Computed values

Cs₂PO₃ (space group C2/m) by r2SCAN → formation enthalpy -2.25 eV per atom
CaAcGe₃ (space group Cmcm) by r2SCAN → formation enthalpy -0.71 eV per atom